With r2SCAN, we obtain for MoGe [Pnma] a computed energy gap of 0.00 eV.
Calculations on VSi<sub>7</sub>C<sub>8</sub> [P3m1] with PBEsol yield a computed energy gap of 0.00 eV.
With revTPSS, we obtain for Zr3TaSn2 [P-3m1] a computed energy gap of 0.00 eV.
Calculations on Mg3HgSe2Te2 [Amm2] with GAM yield a computed energy gap of 1.01 eV.
With HSE06+D3, we obtain for ZrP<sub>2</sub>O<sub>6</sub>H<sub>2</sub> [P-3m1] (biaxially strained by +1.6% in the (0001) plane, cell otherwise fixed) a computed energy gap of 5.93 eV.
With HSE06+D3, we obtain for Te2I [C2/m] (+2.25% shear strain between [001] and [010]) a computed energy gap of 0.97 eV. Experiment gives unstrained Te2I (phase not stated) a band gap of 0.69 eV (single crystal, thermal gap from conductivity, electrical conductivity vs temperature).
With r2SCAN0, we obtain for SnAu<sub>2</sub>MgS<sub>4</sub> [P-42m] a computed energy gap of 1.47 eV.
Calculations on PtGe<sub>7</sub>SeTe<sub>7</sub> [Cm] with r2SCAN yield a computed energy gap of 0.00 eV.
Calculations on Sn<sub>2</sub>C<sub>5</sub>Si [Pmm2] with MGGAC yield a computed energy gap of 0.00 eV.
With DD-r2SCANH, we obtain for 21H-SiC (biaxially strained by +2% in the (0001) plane, cell otherwise fixed) a computed energy gap of 2.74 eV. Experimentally, unstrained SiC (α, P63mc) has a band gap of 3.03 eV (0 K, indirect).
With HSE06, we obtain for Nb<sub>2</sub>Mg<sub>4</sub>O<sub>9</sub> [P-3c1] a computed energy gap of 5.38 eV.
With HSE12s, we obtain for Ga<sub>2</sub>SnTi<sub>5</sub>O<sub>2</sub> [Amm2] a computed energy gap of 0.00 eV.
With MS-PBEl, we obtain for Y4SnSiS2 [I-4m2] a computed energy gap of 0.00 eV.
Calculations on S [P3<sub>2</sub>21] (1 GPa) with GLLB-SC yield a computed energy gap of 3.47 eV. When S (Fddd) at ambient pressure is measured, the band gap is 2.5 eV.
Calculations on ZnRu<sub>4</sub>Hf<sub>3</sub> [R-3m] (+2% biaxial strain parallel to (0001)) with HSE06 yield a computed energy gap of 0.00 eV.
With r2SCAN+D3(BJ)-ATM, we obtain for C4H3N3 [Pc] (+4.5% uniaxial strain along [001], other dimensions held) a computed energy gap of 4.57 eV.
With WC, we obtain for ScRh4Ga3 [Pmmm] a computed energy gap of 0.00 eV.
With LDA, we obtain for In<sub>3</sub>MgFe [Pm-3m] (remark: not the ground state; doubtful) a computed energy gap of 0.00 eV.
Calculations on Pt<sub>6</sub>SiSb [P4/mmm] with r2SCAN yield a computed energy gap of 0.00 eV.
Calculations on Sn<sub>2</sub>GeSeTe<sub>2</sub> [P3m1] (-2% biaxial strain parallel to (0001)) with HSE12s yield a computed energy gap of 0.22 eV.
Calculations on C<sub>6</sub>H<sub>14</sub>N<sub>4</sub>O<sub>4</sub>S<sub>2</sub> [P-1] with vdW-DF3-opt2 yield a computed energy gap of 2.31 eV.
With r2SCAN, we obtain for Zn8S3Se4Te [P4/mmm] a computed energy gap of 0.00 eV.
With AM05, we obtain for HgCu<sub>2</sub>GeS<sub>3</sub>Se [Cm] (remark: doubtful: the gap is so narrow that the bands may be crossed or inverted) a computed energy gap of 0.08 eV.
With HSE12s, we obtain for NiPt<sub>6</sub>Ru [P4/mmm] a computed energy gap of 0.00 eV.